DFT results

| Formula | Space group | System | observed | Method | Remark | Result |
|---|---|---|---|---|---|---|
| AlF3 | Pm-3m | -3% biaxial strain in the (001) plane | - | vdW-DF-cx | - | energy difference ΔE with respect to the unstrained lattice 24.78 meV per atom; mean biaxial stress (tension positive) -11.80 GPa |
| CsCl-type RbBr | Pm-3m | on the lattice of CsBr | unstrained RbBr (rocksalt, Fm-3m): band gap = 7.4 eV | GW (G₀W₀@PBE) | - | calculated direct band gap 6.390 eV |
| HfZrGe4Si2O16 | C2/m | -2.25% biaxial strain in the (001) plane | - | HSE06@PBE | - | calculated band gap 3.8 eV |
| VNbO4 | Imm2 | - | - | revPBE | - | magnetization M 0.3 Bohr magnetons per atom |
| CdPbSTe | R3m | on the lattice of CdSnSTe | - | r2SCAN | - | calculated direct band gap 1.301 eV |
| InSe | I4/mcm | - | - | PBEsol | - | cell volume per atom 26 Å^3/atom |
| Ir4Ga3Si | Im-3m | - | - | PET-MAD-S 1.6 (machine-learned potential) | - | frequency of the lowest Γ-point optical mode (negative values denote imaginary frequencies) -39.59 cm⁻¹ |
| SrLaScO4 | I4mm | - | - | PBE | - | calculated direct band gap 3.341 eV |
| ReMoS2Se2 | - | nanosheet | - | PBEsol | - | average nearest-neighbor distance 2.418 Å; z_max − z_min of the atomic positions 3.268 Å; unit-cell parameter a 3.138 Å; lattice parameter b 5.625 Å; average of the 6 shortest interatomic distances from the Re site 2.466 Å |
| TiPd2NiSi4 | Pm | - | - | MACE-MPA-0 (machine-learned potential) | - | modulus of rigidity (Hill average) 47.71 GPa; Young's modulus (Voigt–Reuss–Hill average) 127.7 GPa |
| GaBNP | R3m | - | - | PBE+D3 | - | ΔHf -0.5 eV atom⁻¹ |
| HfZrSnGeO8 | Pm | -1% uniaxial strain along [001] | - | GW (G₀W₀@PBEsol) | - | calculated direct band gap 3.838 eV |
| Mg4SSe3 | P3m1 | - | - | r2SCAN | - | ΔHf -1.5 eV atom⁻¹ |
| Pb3ZrSn2O9 | Pmm2 | +0.5% biaxial strain in the (001) plane | - | r2SCAN | - | electron effective mass m* 0.40 mₑ |
| Rb3Y2P3 | R-3m | - | - | PET-OMAD-S (machine-learned potential) | - | ΔHf -0.4 eV atom⁻¹ |
| Zr6AgGa2 | P-62m | - | - | PBEsol | without LO-TO splitting | top zone-centre optical mode 228 cm⁻¹ |
| Nb2O5 | Pmmn | -3% biaxial strain in the (010) plane, other dimensions held | - | PBEsol | - | average nearest-neighbor distance 1.851 Å; minimum first-shell distance around O 1.804 Å; first-shell O bond distance (max.) 2.189 Å |
| SnSi4 | R3m | +1.5% biaxial strain in the (0001) plane | - | HSEsol | - | calculated direct band gap 0.724 eV |
| 2H-AuAlO2 | P63/mmc | - | - | MACE-MPA-0 (machine-learned potential) | - | cell volume per atom 12 Å^3/atom |
| In2GaAlO6 | P-6m2 | - | - | PBE | doubtful: it includes the strain energy of another functional's geometry | ΔHf -2.0 eV atom⁻¹ |
| LaCu | Pnma | - | - | PBEsol | doubtful | density of states within about 0.2 eV of the Fermi energy 0.687 states/eV per atom |
| Cs2SiCl2F4 | I4/mmm | +1% biaxial strain in the (110) plane | - | vdW-DF-C09 | - | electron effective mass m* 0.57 mₑ |
| CsYTi2O6 | P4/mmm | at 5 GPa | - | PBE | - | relative volume change -2.785 % |
| Cd4S2SeTe | Pmm2 | - | - | rev-vdW-DF2 | - | theoretical density 6.022 g/cm³; average nearest-neighbor distance 2.711 Å; unit-cell parameter a 3.880 Å; lattice parameter b 3.945 Å; cell length c 12.98 Å; mean first-shell distance at the Cd site 2.782 Å |